Computed values

- Cs1 Pb1 Sn1 (#1): r²SCAN computed Eg^dir 0.86 eV
- PH3S (P-1): r2SCAN+rVV10 computed Eg^dir 3.21 eV
- Fe1 O8 Ta2 V1 (#3): r2SCAN+U computed Eg^dir 1.44 eV
- Br1 Cl1 K2 (#141): HSEsol computed Eg^dir 5.86 eV, crystal density 2.45 g cm⁻³